Task: estimate the GGA-PBEsol result for a (100) surface slab of Ti$_{2}$WSi$_{6}$ (t$_{film}$ ≈ 8 Å, surface ∥ parent {001}_tet).
Answer: cell parameter a 3.130 Å, b-axis lattice constant 9.782 Å, average nearest-neighbor distance 2.492 Å and vertical distance between the top and bottom atoms 6.320 Å